{"compound": "Ba2Sb", "space_group": "I4/mmm, #139", "method": "r2SCAN meta-GGA", "enthalpy of formation [eV/atom]": -1.1}
{"compound": "BaAlGe", "space_group": "P-6m2, #187", "system": "(10-11) surface", "method": "RPBE", "activation barrier Ea for dissociating gaseous NH3 on the surface, calculated with the RPBE functional [eV]": 0.61, "activation barrier Ea for NH3(ads) dissociation calculated with the RPBE functional [eV]": 1.02, "NH3 dissociation TS energy (RPBE) [eV]": 0.61, "adsorption energy of intact NH3 (RPBE) [eV]": -0.41, "final-state energy EFS for NH3 dissociation (adjacent fragments, RPBE) [eV]": -0.40}